Computed values

r²SCAN+U predicts that AgNi(SO₄)F [P1̄, no. 2] has a stiffness coefficient c11 of 106 GPa, a stiffness coefficient c12 of 66.1 GPa, a stiffness coefficient c13 of 49.0 GPa, a stiffness coefficient c22 of 143 GPa, a stiffness coefficient c23 of 53.7 GPa and a stiffness coefficient c33 of 112 GPa. DFT (r2SCAN) predicts that Sc2TiPt3 [Immm] has a stiffness coefficient c11 of 194 GPa, a stiffness coefficient c12 of 125 GPa, a stiffness coefficient c13 of 116 GPa, a stiffness coefficient c22 of 233 GPa, a stiffness coefficient c23 of 141 GPa and a stiffness coefficient c33 of 228 GPa. DFT (r2SCAN) gives BaPd₅Al₂ [Immm, no. 71] a stiffness coefficient c44 of 30.5 GPa, a stiffness coefficient c55 of 59.1 GPa and a stiffness coefficient c66 of 36.7 GPa. r²SCAN+rVV10 predicts that ReH7C2O5 [P-1] has a stiffness coefficient c24 of 2.7 GPa, a stiffness coefficient c25 of 1.7 GPa, a stiffness coefficient c26 of -2.7 GPa, a stiffness coefficient c34 of 1.5 GPa, a stiffness coefficient c35 of 2.2 GPa and a stiffness coefficient c36 of 1.7 GPa. DFT (r2SCAN) gives TiNb₂Mo [Immm, no. 71] a stiffness coefficient c11 of 273 GPa, a stiffness coefficient c12 of 124 GPa, a stiffness coefficient c13 of 126 GPa, a stiffness coefficient c22 of 230 GPa, a stiffness coefficient c23 of 148 GPa and a stiffness coefficient c33 of 258 GPa. DFT (r2SCAN) gives ErCu3O2(SeO3)2Cl [Pmmn] a stiffness coefficient c44 of 28.6 GPa, a stiffness coefficient c55 of 43.1 GPa and a stiffness coefficient c66 of 31.4 GPa. r²SCAN+rVV10 gives magnesium tetrafluoroborate (Mg(BF₄)₂) [C2/m, no. 12] a stiffness coefficient c46 of -3.4 GPa. DFT (r2SCAN) gives YMnFeB₂ [I4̄m2, no. 119] a stiffness coefficient c11 of 235 GPa, a stiffness coefficient c12 of 125 GPa, a stiffness coefficient c13 of 68.1 GPa, a stiffness coefficient c33 of 174 GPa, a stiffness coefficient c44 of 110 GPa and a stiffness coefficient c66 of 150 GPa. r²SCAN+rVV10 predicts that zirconium tungstate (ZrW₂O₈) [C2/m, no. 12] has a stiffness coefficient c46 of -12.9 GPa. r²SCAN+rVV10 gives C₄H₁₀O [P1, no. 1] a stiffness coefficient c44 of 10.7 GPa, a stiffness coefficient c55 of 5.5 GPa, a stiffness coefficient c66 of 5.6 GPa, a stiffness coefficient c14 of -2.0 GPa, a stiffness coefficient c15 of 1.2 GPa and a stiffness coefficient c16 of -0.2 GPa. DFT (r2SCAN) predicts that La₃Ru₂Si₄ [C2/m, no. 12] has a stiffness coefficient c44 of 38.7 GPa, a stiffness coefficient c55 of 45.3 GPa, a stiffness coefficient c66 of 60.3 GPa, a stiffness coefficient c15 of 12.3 GPa, a stiffness coefficient c25 of -1.6 GPa and a stiffness coefficient c35 of -9.6 GPa. DFT (r2SCAN) predicts that La₂Pd₂Zn [P4/mbm, no. 127] (remark: elastically unstable) has a stiffness coefficient c11 of 66.2 GPa, a stiffness coefficient c12 of 73.5 GPa, a stiffness coefficient c13 of 63.7 GPa, a stiffness coefficient c33 of 114 GPa, a stiffness coefficient c44 of 28.9 GPa and a stiffness coefficient c66 of 28.5 GPa. DFT (r2SCAN) predicts that Y₂Zn₂Sn [Cmmm, no. 65] has a stiffness coefficient c11 of 149 GPa, a stiffness coefficient c12 of 38.5 GPa, a stiffness coefficient c13 of 51.2 GPa, a stiffness coefficient c22 of 134 GPa, a stiffness coefficient c23 of 51.5 GPa and a stiffness coefficient c33 of 84.5 GPa. r²SCAN+U gives Mg3VO4 [P2/c] a stiffness coefficient c46 of 1.3 GPa. DFT (r2SCAN) predicts that Ca₃Pt₄Cd₈ [Fm3̄m, no. 225] has a stiffness coefficient c11 of 105 GPa, a stiffness coefficient c12 of 77.9 GPa and a stiffness coefficient c44 of 42.6 GPa. DFT (r2SCAN) gives MoCo₂B₄ [Immm, no. 71] a stiffness coefficient c11 of 583 GPa, a stiffness coefficient c12 of 190 GPa, a stiffness coefficient c13 of 182 GPa, a stiffness coefficient c22 of 554 GPa, a stiffness coefficient c23 of 183 GPa and a stiffness coefficient c33 of 656 GPa.